Simulation summary

formula; symmetry; system; method; remark; result
Sc4Rh5In(101) surface; P4/mmm, No. 123; 12.6 Å thick; MACE-MPA-0 (machine-learned potential); -; γ_surf 1.83 J/m2
La8As3Se5; R-3m, No. 166; -; DFT (LDA); -; DOS near E_F (about ±0.4 eV) 0.430 states/eV per atom
cubic barium zirconate; -; Cr_Zr, doped with 12.5% chromium; DFT-PBEsol; -; "total magnetization of the cell 2 μ_B; max. atomic spin moment m_s 1.746 μ_B"
Ta2Pt4Ni3(001) surface; C2/m, No. 12; 7.5 Å thick; hybrid DFT (HSE06); doubtful: it includes the strain energy of another functional's geometry; γ_surf 2.51 J/m2
SnGe7Te4; Cm; -; r2SCAN+rVV10; -; computed band gap 0.00 eV
Sc2RuBi; P4/mmm, No. 123; -; DFT-PBEsol; -; "elastic modulus C44 7.72 GPa; Hill-averaged Poisson ratio 0.387"
NiCu2; P-3m1; -; PET-OMat-S (machine-learned potential); -; mean atomic volume 11.3 Å³/atom
Sr2Pt3PdAl4; P-4m2; -; DFT (LDA); -; DOS near E_F (about ±0.4 eV) 0.496 states/eV per atom
Y3Rh2Sn(101) surface; P4/mmm, No. 123; 9.7 Å thick; DFT (r2SCAN); -; γ_surf 1.39 J/m2
CoAl6; Fmmm, No. 69; -; DFT (r2SCAN); -; DOS near E_F (about ±0.4 eV) 0.376 states/eV per atom
In3Ga2PSb4; R3m; Te substituting for Sb (site 2 of 4), 1 in 16; DFT (r2SCAN); -; "a 4.458 Å; cell length c 54.39 Å; average distance from the impurity site to the 4 nearest atoms 2.854 Å; per-atom volume change ΔV/V_0 0.930 %"
Pd2NiAu; P4/mmm, No. 123; -; hybrid DFT (HSE06); -; net magnetization 0.42 Bohr magnetons per atom
monoclinic zinc molybdate; -; vanadium at the zinc position, 1/4 substitution; DFT-PBEsol; -; "total magnetization of the cell 3 μ_B; max. atomic spin moment m_s 1.506 μ_B"
W3Mo2Si10; I4/mmm, No. 139; As_Si (site 3 of 5), doped with 5% arsenic; DFT-PBEsol; -; DOS near E_F (about ±0.4 eV) 0.168 states/eV per atom
La3Pt2; R-3, No. 148; Pt_La⁰ (14-fold site), 30-atom host supercell; optB88-vdW; -; DOS near E_F (about ±0.4 eV) 0.841 states/eV per atom
MgLi3; Pm-3m; Pb substituting for Li, 1 in 24; hybrid DFT (HSE06); doubtful; substitutional energy -1.27 eV